ScSbS3 [Pnma]
functional: r2SCAN+rVV10
density: 3.80 g/cm³
energy above competing phases: 1 meV/atom
cohesive energy: 4.51 eV/atom

Ti3Mg2O8 [P6_3mc]
functional: r2SCAN+rVV10
density: 3.79 g/cm³
energy above competing phases: 52 meV/atom
cohesive energy: 6.43 eV/atom

AlScB3 [Cmcm]
functional: r2SCAN meta-GGA
density: 3.51 g/cm³
energy above competing phases: 30 meV/atom
cohesive energy: 5.82 eV/atom
states at Fermi level: 0.21 per eV per atom

Nb3Bi5O15 [Pnc2]
functional: r2SCAN+rVV10
density: 8.03 g/cm³
energy above competing phases: 14 meV/atom
cohesive energy: 5.42 eV/atom

ZrSc4N4 [R-3m]
functional: r2SCAN meta-GGA
density: 4.62 g/cm³
energy above competing phases: 47 meV/atom
cohesive energy: 6.45 eV/atom
states at Fermi level: 0.38 per eV per atom

KSbP2S6 [P2_1]
functional: r2SCAN meta-GGA
density: 2.69 g/cm³
energy above competing phases: -25 meV/atom
cohesive energy: 3.37 eV/atom

Bi2Pd3 [Ibam]
functional: r2SCAN meta-GGA
density: 11.86 g/cm³
energy above competing phases: 17 meV/atom
cohesive energy: 3.62 eV/atom
states at Fermi level: 0.36 per eV per atom

Mn4Dy3CaSi4 [P4mm]
functional: r2SCAN meta-GGA
density: 6.12 g/cm³
energy above competing phases: 18 meV/atom
states at Fermi level: 0.58 per eV per atom